Calculated properties

| formula | case | functional | remark | energy of the final configuration relative to an isolated uncharged passivated centre and one H2O molecule in vacuum [eV] |
|---|---|---|---|---|
| As dangling-bond centre with one As, one Ga and one In neighbour near the interface of Al2O3 and As-terminated In0.5Ga0.5As(001) | 1.4 Å into the In0.5Ga0.5As from interface 2, the lower As-terminated (001) face of In0.5Ga0.5As against Al2O3, total charge 0, reaction: among the atoms of As-Cl + H2O, a step that breaks As-Cl, Al-O, Al-O and O-H and forms As-O, O-H, O-Al, Al-Cl and Al-O | r2SCAN meta-GGA | one path at one site in one model; an end point may not be fully relaxed; not checked against measurements | 0.68 |